## monoclinic HfO$_2$ (space group No. 14), Ni$_{Hf}$
r2SCAN with HSE06 band edges results
emission width at 300 K (electron capture at charge -1): 0.67 eV